Simulation summary

Q: What does r2SCAN give for a Zn atom (neighbours O at 1.94, 1.97, 2.04, 2.18 and 2.26 Å; nearest metal Zn at 2.81 Å; 4.53 Å from the defect) at an O vacancy (charge +1; the missing O was bonded to 1 In, 1 Ga and 1 Zn; nearest metals Ga at 1.9 Å, In at 2.1 Å, Zn at 2.7 Å, Zn at 2.8 Å and Zn at 3.4 Å) in underdense amorphous InGaZnO₄ of density 5.53 g/cm³ (remark: a learned potential made the glass; it may ionize in a larger cell; this form is never the stable one in HSE06)?
A: The integrated s spin density within the atom's PAW sphere is 0.006 electrons, the p-orbital spin population in the atom's PAW sphere is 0.004 electrons and the local d spin magnetization in the PAW sphere is 0.002 electrons.